monoclinic HfO2 (P21/c), Mg on Hf's site next to Sc on Hf's site, charge 0, spin 1/2, about C1 symmetry, nucleus: Hf with 7 O at 2.05 to 2.31 Å, 3.12 Å from the atom with the most spin
functional: HSE06 hybrid DFT
remark: the isotropic part lacks core polarization
¹⁷⁷Hf principal hyperfine coupling constant (smallest in magnitude): -6.85 MHz
intermediate-magnitude principal value of the ¹⁷⁷Hf hyperfine tensor: -7.58 MHz
largest-magnitude principal value of the ¹⁷⁷Hf hyperfine tensor: -7.98 MHz